DFT results

According to r2SCAN+rVV10 shifted to the HSE06 gap, C14H10F6N2 (P-1, No. 2) has a refractive index extrapolated to infinite wavelength of 1.65, a high-frequency dielectric constant of 2.71, a real part of the complex refractive index at 589 nm of 1.68, a long-wavelength Δn of 0.266, a Δn at 589 nm of 0.320 and a νd of 24.
According to r²SCAN, ReTmSr2O6 (Fm-3m, No. 225) has a Re site magnetic moment without 4f moments of 0.92 μB and an O site magnetic moment without 4f moments of 0.03 μB.
According to r2SCAN+rVV10, La6GeAs3Cl2 (C2/m) has an electron occupation of the 4p subshell per germanium atom of 3.0, a Ge 4p-band center vs. EF (occupied states) of -1.51 eV, an electron occupation of the 4s subshell per arsenic atom of 1.4, an As 4s-band center vs. EF (occupied states) of -10.61 eV, an electron occupation of the 4p subshell per arsenic atom of 3.7 and an As 4p-band center vs. EF (occupied states) of -2.74 eV.
At the r2SCAN+U level, Fe2CaNaSi4O12 (P1, No. 1) shows a calculated Eg (direct) of 0.86 eV.
At the r²SCAN level, InZr4GeN2 (P-6m2, No. 187) shows a density of electronic states at εF of 0.41 per eV per atom.
At the r²SCAN level, AlCaFrF6 (Imma, No. 74) shows a mean Bader atomic volume of francium of 41.3 Å3, a mean Bader atomic volume of calcium of 11.6 Å3, a mean Bader atomic volume of aluminum of 3.0 Å3 and a mean Bader atomic volume of fluorine of 15.4 Å3.
At the r2SCAN+rVV10 shifted to the HSE06 gap level, C14H14CdN2O5S2 (C2/c, No. 15) shows a principal refractive index at 589 nm (axis inclined 55° to c) of 1.62, a nb(589 nm) of 1.89 and a principal refractive index at 589 nm (12° from a) of 2.00.
At the r²SCAN level, InScY2S6 (R3, No. 146) shows an effective hole mass parallel to the ab plane of 2.2 m_e and a c-axis hole effective mass of 0.78 m_e.
At the r²SCAN level, Pt3Y4 (R-3, No. 148) shows a formation energy per atom of -1.17 eV atom⁻¹.
According to r2SCAN+U+rVV10, PdCu2AgCl6 (P-1, No. 2) has a minimum copper–chlorine bond distance d_min of 2.23 Å, a minimum palladium–chlorine bond distance d_min of 2.41 Å and a minimum silver–chlorine bond distance d_min of 2.60 Å.
According to r2SCAN+rVV10, PdAg2Cl5 (Cmcm, No. 63) has a V/N of 24.1 A^3/atom.
According to r²SCAN, RbK2RhH6 (Fm-3m) has a mean Bader atomic volume of rubidium of 26.4 Å3, a mean Bader atomic volume of potassium of 22.1 Å3, a mean Bader atomic volume of rhodium of 19.4 Å3 and a mean Bader atomic volume of hydrogen of 10.7 Å3.